DFT results

CH2OH bound to the silicon-terminated (10-11) face of hexagonal-phase MoSi2 by optB88-vdW//rev-vdW-DF2 (remark: the same calculation in rev-vdW-DF2 missed its lab check; the surface itself rearranges) → formation energy (against CH4(g), H2O(g) and H2(g)) 0.75 eV
non-crystalline InGaZnO4 formed by cooling at 270 kelvin per picosecond, O atom (neighbours Ga at 1.88 Å (which has 5 O), Ga at 1.92 Å (5 O), In at 2.29 Å (6 O); 2.6 Å from the defect) at interstitial H (charge -1; as H on metal; nearest metals Ga at 1.6 Å, Zn at 2.5 Å, Zn at 2.8 Å, Ga at 3.1 Å and Ga at 3.2 Å) by r2SCAN ΔSCF (remark: not checked against measurements; a learned potential made the glass; usually not the lowest form at this charge; without the cell's charged background, about 0.2 eV higher per unit of positive charge) → core-level O 1s binding-energy shift (relative to its element's mean in the defect-free film) 0.01 eV
clean TiN(100) slab, etch step *Ti + *NH2 + HCl(g) → *Ti-Cl + NH3(g) (HCl turning NH2 into NH3; once the site has reacted with 2 HCl), surface area of 1.16 nm² per cell by rev-vdW-DF2//r2SCAN+rVV10 (remark: not checked against measurements) → reaction energy (from the separated reactants to the separated products) -1.08 eV, reaction energy (from the separated reactants to the separated products, at the best site found) -1.34 eV, reaction energy (from the separated reactants to the adsorbed products, before desorption) -2.40 eV
NH2/NH-terminated β-Si3N4(0001) with 6.0 NH2 nm⁻² and 6.0 NH nm⁻², adsorbed product of the step N-H* + AlMe2Cl → N-AlMeCl* + CH4, surface coverage 0.67 nm⁻² by r2SCAN on r2SCAN+rVV10 geometries (remark: the product may have lower forms) → shift of the vacuum level by the adsorbate (relative to the adsorbate-free surface) 0.59 eV
polar orthorhombic (Pca21) HfO2 with Y on 6.25% of the cation sites, compensating vacancies on 1.56% of the O sites and uncompensated vacancies on 1.56% of the O sites, stress-free, one quasi-random Hf30Y2O62 cell, lowest unconstrained path found for polarization reversal in 32 formula units by r2SCAN meta-GGA (remark: not checked against measurements; a path that begins at a vacancy wasn't tried) → switching barrier 54.6 meV per formula unit
trigonal CuNiSb2 (space group P-3m1, no. 164) by DFT (PBEsol) (remark: not checked against measurements) → Fermi surface area summed over both spins 27.8 Å⁻², mean Fermi velocity 8.98 ×10⁵ m/s, density of states at the Fermi level 0.367 states/(eV atom)
OH-covered Cu2O(100) (5.6 bridging OH per nm²), a model for native Cu oxide, reaction O-H* + Mo(NtBu)2(NMe2)2 → O-Mo(NtBu)(NHtBu)(NMe2)2* (Mo(NtBu)2(NMe2)2 = bis(tert-butylimido)bis(dimethylamido)molybdenum), 1.43 nm² supercell, gas pressure 10 Pa by transition-state theory on r2SCAN+rVV10 (remark: this method missed its lab check on sticking probabilities; a higher saddle may lie on the way; an unconfirmed saddle; from a constrained structure, not a true saddle; the product can fall back, so it assumes a further step that takes 1 s; with estimated vibrations) → log10 of the net rate per site in s⁻¹, ignoring competing reactions (150 °C) 0.7, log10 of the net rate per site in s⁻¹, ignoring competing reactions (250 °C) -3.1, log10 of the net rate per site in s⁻¹, ignoring competing reactions (350 °C) -5.7, log10 of the net rate per site in s⁻¹, ignoring competing reactions (450 °C) -7.6
Ir(PF3)4(ads) on IrAl(110) with Al/Ir termination by rev-vdW-DF2 (remark: this method missed its lab check; some starts fell apart, so it may be short-lived) → formation energy (against Ir(s), HF(g), PH3(g) and H2(g)) -8.76 eV